First-principles data

Formula & Symmetry & Functional & Real part of the dielectric constant at a wavelength of 633 nm & Imaginary part of the dielectric function at 633 nm \\
\hline
Sc$_6$Ru$_7$Ga$_{16}$ & Fm$\bar{3}$m & r²SCAN & -1.0 & 18 \\
Cu2S & P21 & r²SCAN & 9.7 & 7.0 \\